With r2SCAN meta-GGA, we obtain for CaLaNi2As2 (P-3m1) a ⟨q_Bader⟩(Ca) of 1.42 e, a ⟨q_Bader⟩(La) of 1.56 e, a ⟨q_Bader⟩(Ni) of -0.35 e and a ⟨q_Bader⟩(As) of -1.14 e.
With r²SCAN+U, we obtain for Fe8O9 (P-1) a ΔEf of -1.48 eV/atom.
With r2SCAN meta-GGA, we obtain for Mn8Si2B3 (Pmmn) a density of states at the Fermi level of 0.37 per eV per atom.
With r2SCAN meta-GGA, we obtain for Ba2Sr4Ca (C2/m) a dNN(Sr–Sr) of 3.93 Å and a shortest Ba–Ca bond length of 4.07 Å.
With r2SCAN meta-GGA, we obtain for Mn3Ni (P63/mmc) a mean combined spin moment of each Mn atom and the polarization it induces of 3.78 μB.
Calculations on C49H26 (P1) with r²SCAN+rVV10 yield a hole effective mass at 5° from the c axis of 3.1 m_e and a hole effective mass at 13° from the normal to the ac plane of 14 m_e.
With r2SCAN meta-GGA, we obtain for Fe2Ir3 (R-3m) a plasma frequency ωp of 5.96 eV, an rms Fermi velocity ⟨v_F²⟩^(1/2) of 4.60 ×10⁵ m/s, a ρλ of 7.25 ×10⁻¹⁶ Ω m², a minimum plasma frequency of 2.94 eV, a largest principal plasma frequency of 6.99 eV and a figure of merit ρλ along the optimal transport axis of 5.59 ×10⁻¹⁶ Ω m².
With r2SCAN meta-GGA, we obtain for Sr3Rh2Sn7 (Cmmm) a Sr 4d projected DOS at the Fermi level (states/eV per Sr atom) of 0.37, a Rh 4d projected DOS at the Fermi level (states/eV per Rh atom) of 0.60, a Sn 5s projected DOS at the Fermi level (states/eV per Sn atom) of 0.075 and a Sn 5p projected DOS at the Fermi level (states/eV per Sn atom) of 0.44.